At the vdW-DF level, Ni10PbSiAs2 (I4/mmm) (remark: doubtful: it includes the strain energy of another functional's geometry) shows an energy relative to the composition-weighted average of Ni₅PbAs and Ni₅SiAs in their P4/mmm forms of 19.95 meV per atom.